First-principles data

r2SCAN+rVV10 run on Cs2MgCd2Te4 (C2/m) finished: Te 5p orbital occupancy per atom = 5.2, VBM-referenced center of mass of the occupied Te 5p partial DOS = -1.64 eV